Calculated properties

[r2SCAN+D3(BJ)-ATM] AsBiCaSrZn [Cmc2_1]: energy of mixing from SrCaZnAs2 and SrCaZnBi2 in the Cmc21 structure = -0.313 meV/atom
[AM05] B2 CoGa, at 9 GPa: theoretical band gap = 0.00 eV
[PBEsol] BBaN3Sr2 [P4/mmm] (remark: doubtful: the cell is unstable against strain in DFT): elastic constant C11 = 116.5 GPa, elastic constant C12 = 39.55 GPa, elastic constant C13 = 35.42 GPa, elastic constant C33 = 156.8 GPa, elastic constant C44 = -5.44 GPa
[MACE-MPA-0 (machine-learned potential)] BiCa3N [P6_3/mmc]: formation energy = -0.99 eV/atom
[HSE03] AlCoSi [P2_1/m]: theoretical band gap = 0.00 eV
[HSE06] ordered HgS0.75Se0.25 [I4/mmm], on the lattice of Cd4S3Se: density of states within about 0.2 eV of the Fermi level = 0.341 states/eV per atom
[PET-MAD-S 1.6 (machine-learned potential)] AuFRaTe [P4/nmm] (remark: doubtful: it relaxed to a cell whose proportions differ from the given one's by over 8%): lowest optical phonon at the zone centre (negative if imaginary) = -32.23 cm⁻¹
[GAM] La3SeS2 [P-3m1]: theoretical band gap = 0.00 eV
[WC] GaOsTl [I4mm] (remark: doubtful: it includes the strain energy of another functional's geometry): formation energy = 0.48 eV/atom
[r2SCAN+rVV10] S4SnTi [P-3m1], +1.5% biaxial strain in the (0001) plane: theoretical smallest direct gap = 0.715 eV
[HSE12s] O4ScSr2 [I4/mmm]: lowest optical phonon at the zone centre (negative if imaginary) = 72.27 cm⁻¹
[PBEsol] HgNa2S4Si [I-42m]: electron effective mass = 0.24 m_e
[MS-B86bl] CdSe [Fm-3m]: density of states within about 0.2 eV of the Fermi level = 0.272 states/eV per atom, mean Fermi velocity = 3.562 10⁵ m/s
[rVV10] Bi3InS6 [R3m]: elastic constant C13 = 22.63 GPa, elastic constant C33 = 41.76 GPa, elastic constant C44 = 13.81 GPa, Poisson's ratio (Hill average) = 0.328
[HSE06] AlFe2Zr2 [Immm], +3% uniaxial strain along [100], other dimensions held: density of states within about 0.2 eV of the Fermi level = 0.450 states/eV per atom, energy relative to the unstrained cell = 10.34 meV/atom, uniaxial stress, positive in tension = 6.846 GPa
[LDA] iron orthoniobate [Cmmm] (remark: not the ground state): magnetic moment = 0.78 μB/atom
[PET-MAD-S 1.6 (machine-learned potential)] Hg4SSeTe2 [P3m1]: volume = 31.7 Å³/atom
[r2SCAN] Au2CaGeTi [I-4m2]: density = 9.144 g/cm³, mean distance to the nearest neighbour = 2.807 Å, lattice constant a = 3.840 Å, lattice constant c = 13.66 Å, mean distance from the Au site to its 5 nearest neighbours = 2.788 Å
[PBEsol] Cr2CuGa2Ni2Ru [C222] (remark: not the ground state): formation energy = -0.08 eV/atom
[MACE-MPA-0 (machine-learned potential)] AlIn3P2Sb2 [P3m1]: bulk modulus = 54 GPa
[PBEsol] CuRh2Zr [P4/mmm]: lowest optical phonon at the zone centre (negative if imaginary) = 145.7 cm⁻¹
[PET-MAD-S 1.6 (machine-learned potential)] GeNbV4 [Cmmm]: shear modulus (Hill average) = 52.16 GPa, Young's modulus (Hill average) = 142.6 GPa, highest zone-centre vibration of the computed cell = 294.7 cm⁻¹, energy of mixing from V5Ge and Nb5Ge in the Cmmm structure = 57.71 meV/atom, Poisson's ratio (Hill average) = 0.367, longitudinal speed of sound in a polycrystal = 5.909 km/s
[rev-vdW-DF2] Se [P3121], +0.75% shear strain between [11-20] and [0001]: energy relative to the unstrained cell = 0.145 meV/atom, shear stress = 0.253 GPa
[HSE06] NiPdV4 [Cmmm] (remark: without LO-TO splitting): highest zone-center phonon = 325 cm-1
[r2SCAN] F4MgRbTl [I4mm], +1.2% biaxial strain in the (001) plane: volume = 16.5 Å³/atom
[PBEsol0] I3InNa2 [Immm]: theoretical band gap = 3.53 eV
[N12] InV2 [I4/mmm], -1% biaxial strain in the (001) plane (remark: without LO-TO splitting): highest zone-center phonon = 296 cm-1
[HSE06] Ga3P2Sb [P-4m2], on the lattice of Al3P2Sb: mean distance to the nearest neighbour = 2.455 Å, mean distance from the Ga site to its 4 nearest neighbours = 2.472 Å
[PET-OMat-S (machine-learned potential)] CdCo2NNi [P4/mmm], on the lattice of Co2NiZnN (remark: without LO-TO splitting): highest zone-center phonon = 595 cm-1
[HISS] ordered In0.5Al0.5Te [Cm]: theoretical smallest direct gap = 0.892 eV
[r2SCAN] C3NbTi5 [P31m]: density of states within about 0.4 eV of the Fermi level = 0.746 states/eV per atom, highest zone-centre vibration of the computed cell = 651.6 cm⁻¹, energy of mixing from Nb2C and Ti2C in the P-3m1 structure = 1.082 meV/atom
[r2SCAN+D3(BJ)+SOC] K2Se4TaTl [I-42m], -2.4% biaxial strain in the (001) plane: volume = 29.7 Å³/atom